Simulation summary

InGaAs2 [R-3m, #166], (11-20) facet, 9.6 Å film
functional: LDA
work function: 4.88 eV